a-InGaZnO4 (cooling rate 270 K/ps), O atom (bonded to 3 In and 1 Ga; 3.49 Å from the defect) at an O vacancy holding one H (charge -1; as H on metal; the missing O was bonded to 1 In, 1 Ga and 1 Zn; nearest metals Zn at 1.6 Å, In at 2.0 Å, Ga at 2.5 Å, Zn at 3.1 Å and Zn at 3.5 Å)
functional: LAK on r2SCAN geometries
remark: such values missed their lab check; a learned potential made the glass; it may ionize in a larger cell; metals trap two of the electrons, and in HSE06 such forms are almost never as stable as charge +1; includes a lasting rearrangement of the glass
¹⁷O quadrupole coupling constant (C_Q): 3.12 MHz

a-InGaO (In:Ga = 1:5), O atom (bonded to 3 Ga; 2.54 Å from the defect) at an O vacancy (charge +2; the missing O was bonded to 4 Ga; nearest metals Ga at 2.2 Å, Ga at 2.2 Å, Ga at 2.5 Å, Ga at 2.7 Å and Ga at 3.5 Å)
functional: LAK on r2SCAN geometries
remark: such values missed their lab check; a learned potential made the glass
¹⁷O quadrupole coupling constant (C_Q): 5.52 MHz

amorphous InGaZnO_x (In/Ga/Zn molar ratio 1/2/1), O atom (bonded to 2 Ga and 1 Zn at 1.87 to 2.03 Å), sample 3, generated by quenching, no defect introduced
functional: r2SCAN with semicore states
remark: such values missed their lab check; a learned potential made the glass
¹⁷O quadrupole coupling constant (C_Q): 4.71 MHz

amorphous In2O3, O atom (bonded to 4 In; to 3 In without the defect; 3.08 Å from the defect) at an O vacancy (charge 0; the missing O was bonded to 4 In; nearest metals In at 1.6 Å, In at 1.8 Å, In at 2.2 Å, In at 2.5 Å and In at 3.6 Å)
functional: r2SCAN
remark: such values missed their lab check; a learned potential made the glass
¹⁷O quadrupole coupling constant (C_Q): 2.97 MHz
EFG asymmetry parameter η: 0.33